DFT results

When the reaction B-O + H2O → B-OH + H-O of one molecule with one B-O bond in borophosphosilicate glass with three B and two P to 14 Si (modelled as Si28B6P4O75) (at one 1.36 Å bond picked for a low transition state, with the attacked B bonded to 3 O, and the leaving O to 1 B and 1 Si at an angle of 160° to the bond, in the product) is calculated with r2SCAN+rVV10 (remark: the glass is a bond-switching model), the B–O distance (attacked atom to leaving atom) is 2.57 Å, the B(attacked)–O(molecule) distance is 1.34 Å, the distance d(O–H) between the molecule's O and the H being transferred is 3.03 Å and the leaving O–transferred H separation is 0.99 Å.